Computed values

NaAgF2 in P4/mmm
functional: DFT (PBEsol)
formation energy referenced to the Fm3̄m phases of AgF and NaF: 18.36 meV/atom